Computed values

r²SCAN+rVV10 predicts that a neutral Ba vacancy in Ba3P4 in Fdd2 (site 8a at 0 0 0, Ba-rich) has a defect formation enthalpy ΔHf of 4.55 eV.
r2SCAN predicts that a neutral Ge vacancy in Ag2GeO3 in P212121 (Ge-rich) (remark: ends as Ag on Ge's site beside a vacancy of Ag) has a defect formation enthalpy ΔHf of 7.61 eV.
r2SCAN predicts that a neutral Au vacancy in Sr2AuN in Cmcm (Au-rich) has a defect formation enthalpy ΔHf of 0.68 eV.
r²SCAN+rVV10 predicts that a neutral Te vacancy in wurtzite ZnTe in P63mc (Te-rich) has a defect formation enthalpy ΔHf of 3.52 eV.
r²SCAN+rVV10 gives the neutral Te vacancy in Cd2TeSe in P-4m2 (Te-rich) a defect formation enthalpy ΔHf of 2.70 eV.
r2SCAN predicts that a neutral Bi vacancy in Bi2WO6 in Aea2 (Bi-rich) has a defect formation enthalpy ΔHf of 6.47 eV.
r2SCAN gives the neutral Ti vacancy in η-carbide-type Cu2Ti4O (site 16c at 0 0 0, Ti-rich) a defect formation enthalpy ΔHf of 2.22 eV.
r²SCAN+rVV10 gives a neutral Sb vacancy in InAl3Sb4 in P-43m (Sb-rich) a defect formation enthalpy ΔHf of 3.52 eV.
r²SCAN+rVV10 gives a neutral Te vacancy in WTe2 in P-6m2 (Te-rich) (remark: Another defect let the crystal relax to a form that is 13 meV per atom lower, so the crystal is unstable at 0 K, and these numbers are for the undistorted form) a defect formation enthalpy ΔHf of 2.62 eV.
r2SCAN gives a neutral Zn vacancy in Ca2AuZn4Si3 in P-4m2 (site 2g at 0 0.5 0.86, Zn-rich) a defect formation enthalpy ΔHf of 0.82 eV.
r2SCAN gives the neutral Y vacancy in NiYGe3 in Cmmm (Y-rich) a defect formation enthalpy ΔHf of 3.85 eV.
r2SCAN gives the neutral Ge vacancy in GeSi7 in P-43m (Ge-rich) a defect formation enthalpy ΔHf of 4.03 eV.
r2SCAN predicts that the neutral In vacancy in In2CoZr6 in P-62m (In-rich) has a defect formation enthalpy ΔHf of 3.00 eV.
r2SCAN gives the neutral Co vacancy in full-Heusler FeCo2Ge (Co-rich) a defect formation enthalpy ΔHf of 0.74 eV.
r2SCAN predicts that the neutral In vacancy in AlIn2N3 in Cmc2_1 (In-rich) has a defect formation enthalpy ΔHf of 6.26 eV.
r2SCAN predicts that the neutral O vacancy in pyrochlore Hf2La2O7 (site 48f at 0.42 0.12 0.12, O-rich) has a defect formation enthalpy ΔHf of 6.88 eV.